First-principles data

## Al2In3P2N2As (space group No. 6)
BEEF-vdW results
remark: doubtful: it includes the strain energy of another functional's geometry
ΔH_f: -0.17 eV per atom